amorphous InGaZnO4 (cooled at 270 K/ps), O atom (bonded to 2 In, 1 Ga and 1 Zn at 1.88 to 2.36 Å), defect-free, quenched sample 7 / r2SCAN with semicore states (remark: such values missed their lab check; a learned potential made the glass) / ¹⁷O C_Q 2.74 MHz
amorphous 5:1:3 indium-gallium-zinc oxide, O atom (neighbours Zn at 2.11 Å (which has 4 O), In at 2.12 Å (5 O), Zn at 2.20 Å (5 O), In at 2.32 Å (5 O); 2.54 Å from the defect) at an O vacancy (charge +2; the missing O was bonded to 3 In; nearest metals In at 2.3 Å, In at 2.6 Å, In at 2.6 Å, Zn at 2.9 Å and In at 2.9 Å) / LAK on r2SCAN geometries (remark: such values missed their lab check; a learned potential made the glass) / ¹⁷O C_Q -1.64 MHz / asymmetry parameter η of the electric field gradient tensor 0.22
a-In-Ga-O (cation ratio In:Ga = 1:1), O atom (bonded to 1 In and 2 Ga; 3.05 Å from the defect) (the higher in coupling of 2 such) at an O vacancy (charge +2; the missing O was bonded to 1 In and 2 Ga; nearest metals In at 2.1 Å, Ga at 2.2 Å, Ga at 2.3 Å, Ga at 2.7 Å and Ga at 3.2 Å) / LAK on r2SCAN geometries (remark: such values missed their lab check; a learned potential made the glass; includes a lasting rearrangement of the glass) / ¹⁷O C_Q 6.21 MHz
amorphous 2:2:1 indium-gallium-zinc oxide, O atom (bonded to 1 In and 2 Ga; 3.39 Å from the defect) at interstitial H (charge -1; as a hydroxyl; nearest metals Zn at 2.5 Å, Ga at 2.5 Å, In at 2.8 Å, Zn at 2.8 Å and In at 3.0 Å) / HSE06 on r2SCAN geometries (remark: such values missed their lab check; a learned potential made the glass; metals trap two of the electrons, and in HSE06 such forms are almost never as stable as charge +1) / ¹⁷O C_Q 6.67 MHz